{"compound": "θ-alumina", "space_group": "#12", "system": "Hf–Si complex (Hf_Al–Si_Al), charge -1, spin 1/2, on the Al site with 4 O at a mean 1.77 Å and the Al site with 6 O at a mean 1.93 Å, about Cs symmetry, nucleus: O with 3 Al at 1.78 to 1.82 Å, 3.31 Å from the atom with the most spin", "method": "HSE06", "atomic p spin population ρ_p (PAW sphere) [electrons]": 0.046}
{"compound": "wurtzite ZnO", "space_group": "P63mc", "system": "Ag on Zn's site next to Mg on Zn's site, charge +1, spin 1, about C1 symmetry, nucleus: O with 3 Zn at 1.96 to 2.01 Å and 1 Ag at 2.08 Å, 2.08 Å from the atom with the most spin", "method": "HSE06", "atomic p spin population ρ_p (PAW sphere) [electrons]": 0.184}
{"compound": "α-quartz GeO2", "space_group": "P3121", "system": "Al on Ge's site next to Hf on Ge's site, charge 0, spin 1/2, about C1 symmetry, nucleus: O with 1 Al at 1.81 Å and 1 Hf at 2.03 Å, with the most spin", "method": "HSE06", "remark": "HSE06, which gave the structure, may spread the hole too far", "atomic p spin population ρ_p (PAW sphere) [electrons]": 0.563}
{"compound": "monoclinic HfO2", "space_group": "P21/c", "system": "In on Hf's site next to Zr on Hf's site, charge 0, spin 1/2, about C1 symmetry, nucleus: O with 2 Hf at 2.03 to 2.08 Å and 1 In at 2.09 Å, 2.72 Å from the atom with the most spin", "method": "HSE06", "atomic p spin population ρ_p (PAW sphere) [electrons]": 0.027}